DFT results

formula & theory & result \\
\hline
dissociation of adsorbed Al(CH$_3$CH(CH$_2$)CH$_3$)2Cl into adsorbed Al(CH$_3$CH(CH$_2$)CH$_3$)Cl and CH$_3$CH(CH$_2$)CH$_3$ on Al-terminated Ni$_2$Al$_3$(10-11) & rev-vdW-DF2 & stretched Al-C bond length in the TS geometry (bond breaking) 2.79 Å; imaginary frequency of the transition state (magnitude, rigid slab) 58 cm^-1; q$_{Bader}$(ads) at the TS -1.35 e; change in forward activation energy on including zero-point energy 0.03 eV \\
Al(CH$_3$)$_2$ClI* + Cu* → Al(CH$_3$)ClI* + Cu(CH$_3$)* step on Al/Cu-terminated η2-phase CuAl(001) in the b < c < a axis setting & rev-vdW-DF2 & stretched Al-C bond length in the TS geometry (bond breaking) 2.40 Å; carbon-copper distance in the activated complex (bond being formed) 2.00 Å; imaginary frequency of the transition state (magnitude, rigid slab) 201 cm^-1; q$_{Bader}$(ads) at the TS -1.08 e; change in forward activation energy on including zero-point energy -0.03 eV \\